Computed values

Compound	Symmetry	System	Method	Remark	Result
reaction O2* → 2 O* on Si-terminated hexagonal MoSi2(10-11)	-	-	harmonic transition-state theory on RPBE//rev-vdW-DF2	a lower minimum than the products' lies just after the saddle; it probably has a faster way to split	log10 of the backward rate constant in s⁻¹ (300 °C, per site at unit coverages) -20.5
amorphous SiO2 bearing 4.1 silicon-bound CH3 groups per square nanometer	-	O atom (in C3H6O2; bonded to C, and to Si of the surface) of reacted EtCOOH (turned into C4H9O2 (with CH3 from the slab, on Si)), areal coverage of 0.69 per square nanometer	r2SCAN+rVV10	one small patch, and a learned potential made the glass; other products may be lower	bond length O-C 1.44 Å; bond length O-Si (to the surface) 1.62 Å; height above the adsorbate-free surface's top heavy atom -0.5 Å
clean TiN(100)	-	reaction [C5H7O2]* + Ru(PhEt)(Et-chd) → [C5H7O2]Ru(PhEt)* + Et-chd (Ru(PhEt)(Et-chd) = (1-ethyl-1,4-cyclohexadiene)(ethylbenzene)ruthenium) at a full inhibitor layer of acetylacetone (enol) (bound by Hacac → C5H7O2* + ½ H2; 3.4 per nm²), less one molecule per cell,, simulation cell cross-section 1.78 nm²	rev-vdW-DF2//r2SCAN+rVV10	not checked against measurements; a higher saddle may lie on the way; from a constrained structure, not a true saddle; its electronic state is in doubt	activation barrier (from the adsorbed state) 2.46 eV
amorphous InGaZnO4 generated with a cooling rate of 270 K/ps	-	Ga atom (neighbours O at 1.88, 1.88, 1.98 and 1.99 Å; H at 1.80 Å; nearest metal In at 2.99 Å; 1.8 Å from the defect) at an O vacancy holding one H (charge +1; as H on metal; the missing O was bonded to 1 In, 1 Ga and 1 Zn; nearest metals Ga at 2.0 Å, In at 2.1 Å, Zn at 2.7 Å, In at 3.1 Å and Ga at 3.4 Å)	r2SCAN	such values missed their lab check; a learned potential made the glass; the sign means little, as η is near 1	quadrupole coupling C_Q of ⁷¹Ga 4.6 MHz; field-gradient asymmetry η 1
hydroxylated (0001) surface of α-Al2O3 at a bridging OH coverage of 15.3 nm⁻²	-	band of the O-H stretch of OH bonded to two Al (the lower in wavenumber of 2 such; one mode per cell) at the reacting site before the step O-H* + SiMe3(NMe2) → O-SiMe3* + HNMe2, supercell cross-section 1.4 nm²	r2SCAN+rVV10	-	mean length of the stretching bonds 0.961 Å; Cartesian force constant between the bond's two atoms (along the bond) 49.2 eV/Å²
F/O/Ru(0001) coadsorption system (23.8 F/nm² added to 1/4 ML of hcp-site O in a 2×2 pattern)	-	reaction 1/2 F2(g) → F(surface), 1.01 nm^2 surface supercell	RPBE//r2SCAN+rVV10	r2SCAN+rVV10 missed its lab check; a rebuilt layer, which a real surface needn't reach	mean reaction energy (from zero up to this coverage) -2.08 eV; mean reaction energy (from 15.9 per nm² up to this coverage) -2.06 eV
amorphous InGaZnO_x (In/Ga/Zn molar ratio 3/1/2)	-	In atom (neighbours O at 2.16, 2.18, 2.20, 2.20, 2.22 and 2.30 Å; nearest metal In at 3.18 Å; 5.02 Å from the defect) at an O vacancy holding one H (charge 0; as H on metal; the missing O was bonded to 3 In and 1 Ga; nearest metals Zn at 1.7 Å, Ga at 1.8 Å, In at 2.5 Å, Zn at 2.9 Å and Zn at 3.5 Å)	r2SCAN	not checked against measurements; a learned potential made the glass; this method's Ga and In couplings were 30 to 70% too small in two measured radicals; the isotropic part lacks core polarization; this form is never the stable one in HSE06	isotropic ¹¹⁵In hyperfine coupling 174 MHz; principal ¹¹⁵In hyperfine value (smallest in size) 169 MHz; principal ¹¹⁵In hyperfine value (middle in size) 170 MHz; principal ¹¹⁵In hyperfine value (largest in size) 184 MHz
amorphous Si3N4 with 4.3 NH2 and 4.3 NH per nm²	-	RuO4 adsorbed on a full inhibitor layer of HCOOH (bound by HCOOH + NH2* → CHO2* + NH3; 4.3 per nm²), 1.16 nm² cell	transition-state theory on r2SCAN+rVV10	not checked against measurements; one patch of a glass that a learned potential made; the slab has a lower form; with estimated vibrations	Arrhenius activation energy of molecular desorption (250 °C) 0.42 eV; log10 of the prefactor of molecular desorption in s⁻¹ (250 °C) 15.4; log10 of the rate constant of molecular desorption in s⁻¹ (150 °C) 10.4; log10 of the rate constant of molecular desorption in s⁻¹ (250 °C) 11.4; log10 of the rate constant of molecular desorption in s⁻¹ (350 °C) 12.0
gas-phase reaction IrCl(CO)3 → IrCl(CO)2 + CO	-	-	ωB97M-V//PBE0-D3(BJ)	not checked against measurements	reaction enthalpy at 298 K 141.3 kJ/mol
gaseous Al(py)Br3	-	from the crystal with space group P21/c, 4 formula units per primitive cell	rev-vdW-DF2	-	dipole moment 9.07 D; mean Al-Br bond length 2.292 Å; mean Al-N bond length 1.992 Å
reaction Mo((CH3)3CN)2(N(CH3)2)* → Mo((CH3)3CN)(N(CH3)2)* + (CH3)3CN* on Mo(111)	-	-	rev-vdW-DF2	this method missed its lab check	activation barrier from the adsorbed reactant 0.32 eV
LiTaO3	R3c, no. 161	LiNbO3 prototype, [10-1-1] tensile loading, all other stresses zero	r2SCAN	-	true tensile stress (at 10% tensile strain) 10.5 GPa; true tensile stress (at 12.5% tensile strain) 9.21 GPa